Simulation summary

DFT (PBEsol) predicts that LaNi7O12 (Im-3) (lattice fixed to that of LuNi7O12) has a density of states within about 0.4 eV of the Fermi energy of 0.668 states/eV per atom, a spin polarization ratio near the Fermi energy of -19.69 % and a maximum atom-resolved spin moment of 0.467 μ_B.